We ran VASP (PBE, half hole) on Br–Si–O–Si(O)–F dimers and found that its O 1s shift is -0.78 eV and its Si 2p shift of the left atom is 1.60 eV.
When the H2N–Si–S–Si(O)–OH surface dimer under −0.5% strain is calculated with r²SCAN ΔSCF with a full core hole, the O 1s shift is 0.39 eV, the Si 2p shift of the left atom is 1.11 eV and the Si 2p shift of the right atom is 1.91 eV.